Computed values

r²SCAN predicts that HfRb2S3 [Pnma] has a net magnetization of 0.0 Bohr magnetons per atom.
r²SCAN predicts that LaMoN3 [C2/c] has a net magnetization of 0.0 Bohr magnetons per atom.
r²SCAN gives GaFe3Zr2 [P6_3/mmc] a net magnetization of 0.0 Bohr magnetons per atom.
r²SCAN predicts that Ti3AlC4 [Pm-3m] has a net magnetization of 0.0 Bohr magnetons per atom.
r²SCAN predicts that Ir3Rh2 [I4/mmm] has a net magnetization of 0.0 Bohr magnetons per atom.
r²SCAN predicts that InTi3C2 [P6_3/mmc] has a net magnetization of 0.0 Bohr magnetons per atom.
r2SCAN+rVV10 predicts that C40 TaGe2 has a net magnetization of 0.0 Bohr magnetons per atom.
r²SCAN gives YSrF5 [C2/c] a net magnetization of 0.0 Bohr magnetons per atom.